crystal  symmetry  theory  result
Sc₂TcAg₂  I4/mmm, No. 139  r²SCAN, for its lowest face  surface formation energy per unit area 1.13 J/m²; work function 4.09 eV
KBeB₃N₄  Pmma, No. 51  r²SCAN, for its lowest face  surface formation energy per unit area 0.33 J/m²; ionisation potential (IP) of the facet 1.85 eV
TaPdPt₂  I4/mmm, No. 139  r²SCAN, for its lowest face  surface formation energy per unit area 2.11 J/m²; work function 5.08 eV
KNa₂Ni₂N₂  Cmmm, No. 65  r²SCAN+rVV10, for its lowest face  surface formation energy per unit area 0.44 J/m²; work function 1.98 eV
AcGaO  Cmcm, No. 63  r²SCAN+rVV10, for its lowest face  surface formation energy per unit area 0.65 J/m²; work function 2.30 eV